First-principles data

La3Ni [Pnma] | DFT-r2SCAN | nearest neighbours (La–Ni): 2.77 Å
Na2BaZnSb2 [Pmc21, No. 26] | r2SCAN+rVV10 | nearest neighbours (Zn–Sb): 2.80 Å | nearest neighbours (Na–Sb): 3.04 Å | nearest neighbours (Ba–Sb): 3.39 Å | nearest neighbours (Na–Na): 3.43 Å
Ba4InBi [C2/c, No. 15] | DFT-r2SCAN | nearest neighbours (Ba–In): 3.57 Å | nearest neighbours (Ba–Bi): 3.71 Å
Ni5ZnB2 [Immm, No. 71] | DFT-r2SCAN | nearest neighbours (Ni–B): 2.00 Å | nearest neighbours (Ni–Zn): 2.52 Å
H6TeO6 [P21/c, No. 14] | r2SCAN+rVV10 | nearest neighbours (H–O): 0.99 Å | nearest neighbours (Te–O): 1.92 Å
Ca3GaP [Pnma, No. 62] | r2SCAN+rVV10 | nearest neighbours (Ca–P): 2.87 Å | nearest neighbours (Ca–Ga): 3.03 Å
MoPt3Zn2 [P4/mmm, No. 123] | DFT-r2SCAN | nearest neighbours (Pt–Zn): 2.67 Å | nearest neighbours (Mo–Pt): 2.76 Å
La4CuAg [P4/mmm, No. 123] | DFT-r2SCAN | nearest neighbours (La–Cu): 3.16 Å | nearest neighbours (La–Ag): 3.28 Å
PdPtCu6 [P4/mmm] | DFT-r2SCAN | nearest neighbours (Cu–Cu): 2.60 Å | nearest neighbours (Pd–Cu): 2.60 Å | nearest neighbours (Pt–Cu): 2.60 Å
CH2ClF [P21, No. 4] | r2SCAN+rVV10 | nearest neighbours (C–H): 1.09 Å | nearest neighbours (C–F): 1.37 Å | nearest neighbours (C–Cl): 1.78 Å
CoRuZnGe [F-43m, No. 216] | DFT-r2SCAN | nearest neighbours (Co–Zn): 2.54 Å | nearest neighbours (Ru–Ge): 2.54 Å | nearest neighbours (Ru–Zn): 2.54 Å
Ac2SiI2 [R-3m] | r2SCAN+rVV10 | nearest neighbours (Ac–Si): 3.19 Å | nearest neighbours (Ac–I): 3.42 Å
Sr4ZnIn [P4/mmm] | DFT-r2SCAN | nearest neighbours (Sr–Zn): 3.39 Å | nearest neighbours (Sr–In): 3.48 Å
CrSnSe3 [R-3] | DFT-r2SCAN | nearest neighbours (Cr–Se): 2.53 Å | nearest neighbours (Sn–Se): 2.76 Å
Y4Au3Zn [Pmm2] | DFT-r2SCAN | nearest neighbours (Au–Zn): 2.88 Å | nearest neighbours (Y–Au): 2.99 Å
C10H10V [P21/c] | r2SCAN+rVV10 | nearest neighbours (C–H): 1.08 Å | nearest neighbours (V–C): 2.26 Å
Rb4La3AcSe8 [R-3m, No. 166] | r2SCAN+rVV10 | nearest neighbours (La–Se): 3.04 Å | nearest neighbours (Ac–Se): 3.10 Å | nearest neighbours (Rb–Se): 3.43 Å
ScTiSi2 [Amm2] | DFT-r2SCAN | nearest neighbours (Si–Si): 2.41 Å | nearest neighbours (Sc–Si): 2.64 Å | nearest neighbours (Ti–Si): 2.66 Å
Ca8CuZn2 [C2/m, No. 12] | DFT-r2SCAN | nearest neighbours (Ca–Zn): 3.05 Å | nearest neighbours (Ca–Cu): 3.16 Å
LaCe2GeN5 [I4/mcm, No. 140] | DFT-r2SCAN | nearest neighbours (Ge–N): 1.86 Å | nearest neighbours (Ce–N): 2.27 Å | nearest neighbours (La–N): 2.82 Å
Ca4Pt4Ge3 [C2/c, No. 15] | DFT-r2SCAN | nearest neighbours (Pt–Ge): 2.47 Å | nearest neighbours (Ca–Pt): 2.93 Å
Cs2NaFe(CN)6 [P21/c, No. 14] | DFT-r2SCAN | nearest neighbours (C–N): 1.16 Å | nearest neighbours (Fe–C): 1.91 Å | nearest neighbours (Na–N): 2.46 Å | nearest neighbours (Cs–N): 3.25 Å
C19H14FNO2 [P-1, No. 2] | r2SCAN+rVV10 | nearest neighbours (C–H): 1.08 Å | nearest neighbours (C–O): 1.21 Å | nearest neighbours (C–F): 1.35 Å | nearest neighbours (C–C): 1.38 Å | nearest neighbours (C–N): 1.38 Å
Gd2CoSiI2 [P3m1, No. 156] | r2SCAN+rVV10 | nearest neighbours (Co–Si): 2.33 Å | nearest neighbours (Gd–Co): 2.99 Å | nearest neighbours (Gd–Si): 2.99 Å | nearest neighbours (Gd–I): 3.16 Å